First-principles data

Formula, System, Theory, Remark, Result
vacuum-separated HfO2 (100) slab containing 6 cation planes and constructed from the non-centrosymmetric orthorhombic structure (space group Pca2_1), "polar axis: c, surface substitution: one O by 2 F, substitutions per face: 1, cell area: 25 Å²", PBEsol on r²SCAN+rVV10 geometries, not checked against measurements; the bare film is only metastable, "E_sub per substitution of 2 F for one O on the pristine slab, using HF and producing H2O (negative when energetically favoured) -2.465 eV"
freestanding (100)-oriented nonpolar Pbcn ZrO2 thin film with a thickness of 6 cation layers, "orientation given for a 5.0 × 5.6 × 5.2 Å bulk cell, each surface carrying 1 adsorbed H2O per 29 Å²", PBEsol on r²SCAN+rVV10 geometries, the same calculation in r2SCAN+rVV10 missed its lab check; the Pbcn crystal isn't quite a minimum; the bare film is only metastable, binding energy per adsorbed H2O relative to the pristine film (negative for favorable binding) -2.075 eV
vacuum-separated Hf0.5Zr0.5O2 (011) slab containing 8 cation planes and constructed from the non-centrosymmetric orthorhombic structure (space group Pca2_1), "polar axis: c, ordering: alternate Hf and Zr planes, adsorbate loading per face: 5 H2O per 37 Å²", r²SCAN on r²SCAN+rVV10 geometries, the same calculation in r2SCAN+rVV10 missed its lab check; includes the effect of the field from its faces' net charge; the bare film is only metastable, binding energy per adsorbed H2O relative to the pristine film (negative for favorable binding) -1.115 eV